Within B2GP-PLYP-D3(BJ)//ωB97X-D3(BJ), the gas-phase dissociation BCl3(NH3) → BCl2(NH3) + Cl (remark: not checked against measurements) is found to have a dissociation energy at 0 K of 4.92 eV.
the gas-phase dissociation MgH(NEtMe) → Mg(NEtMe) + H was studied in ωB97M-V//ωB97X-D3(BJ) (remark: not checked against measurements), where its dissociation energy at 0 K equals 3.11 eV.
Within r2SCAN-D4//ωB97X-D3(BJ), the gas-phase dissociation Mo(cod)(CO)3 → Mo(CO)3 + cod (cod: 1,5-cyclooctadiene) (remark: not checked against measurements) is found to have a dissociation energy at 0 K of 2.39 eV.
the gas-phase dissociation SbH(NHMe)2 → Sb(NHMe)2 + H was studied in CCSD(T)//ωB97X-D3(BJ) (remark: not checked against measurements), where its dissociation energy at 0 K equals 2.76 eV.
the gas-phase dissociation Pt(MeCp)Me3 → Pt(MeCp)Me2 + CH3 was studied in ωB97M-V//ωB97X-D3(BJ) (remark: not checked against measurements), where its dissociation energy at 0 K equals 2.22 eV.
Within B2GP-PLYP-D3(BJ)//ωB97X-D3(BJ), the gas-phase dissociation HNMe2 → NMe2 + H (parent molecule: dimethylamine) (remark: not checked against measurements) is found to have a dissociation energy at 0 K of 3.87 eV.
Within B2GP-PLYP-D3(BJ)//ωB97X-D3(BJ), the gas-phase dissociation SnMeBr3 → SnBr3 + CH3 (remark: not checked against measurements) is found to have a dissociation energy at 0 K of 2.71 eV.
the gas-phase dissociation TiCpMe2 → TiMe2 + Cp was studied in PBE0-D3(BJ)//ωB97X-D3(BJ) (remark: not checked against measurements), where its dissociation energy at 0 K equals 4.04 eV.
the gas-phase dissociation Zn(NEt2) → Zn + NEt2 was studied in ωB97M-V//ωB97X-D3(BJ) (remark: not checked against measurements), where its dissociation energy at 0 K equals 0.39 eV.
Within B2GP-PLYP-D3(BJ)//ωB97X-D3(BJ), gas-phase SnCl₄(OH₂) fragmenting into SnCl₃(OH₂) and atomic chlorine (remark: not checked against measurements) is found to have a dissociation energy at 0 K of 3.39 eV.
the gas-phase dissociation AuMe(NH3) → Au(NH3) + CH3 was studied in B2GP-PLYP-D3(BJ)//ωB97X-D3(BJ) (remark: not checked against measurements), where its dissociation energy at 0 K equals 3.36 eV.
the gas-phase dissociation SnMe3(OCH2CF3) → SnMe3 + OCH2CF3 was studied in r2SCAN-D4//ωB97X-D3(BJ) (remark: not checked against measurements), where its dissociation energy at 0 K equals 3.53 eV.
Within r2SCAN-D4//ωB97X-D3(BJ), the unimolecular gas-phase decomposition of BCl(NH₂)₂ to BCl(NH₂) + NH₂ (remark: not checked against measurements) is found to have a dissociation energy at 0 K of 5.17 eV.
gas-phase HfOBr₂ fragmenting into HfBr₂ and atomic oxygen was studied in B2GP-PLYP-D3(BJ)//ωB97X-D3(BJ) (remark: not checked against measurements), where its dissociation energy at 0 K equals 7.43 eV.
Within PBE0-D3(BJ)//ωB97X-D3(BJ), the gas-phase dissociation RhOF → RhF + O (remark: not checked against measurements) is found to have a dissociation energy at 0 K of 4.11 eV.
the gas-phase dissociation iPr-fmd → (CH3)2CHNCHNC(CH3)2 + H (parent molecule: the neutral radical of the N,N'-diisopropylformamidinato ligand) was studied in r2SCAN-D4//ωB97X-D3(BJ) (remark: not checked against measurements), where its dissociation energy at 0 K equals 1.56 eV.